{"compound": "MnAg5Al", "space_group": "P4/mmm", "method": "PBEsol+SOC", "density of states within about 0.4 eV of the Fermi level [states/eV per atom]": 0.439, "largest spin moment on one atom [μB]": 4.068, "largest orbital moment on one atom, in size [μB]": 0.004}
{"compound": "Ba2BiBr", "space_group": "R-3m", "system": "-3% (0001) biaxial strain", "method": "r2SCAN meta-GGA", "calculated band gap [eV]": 0.94}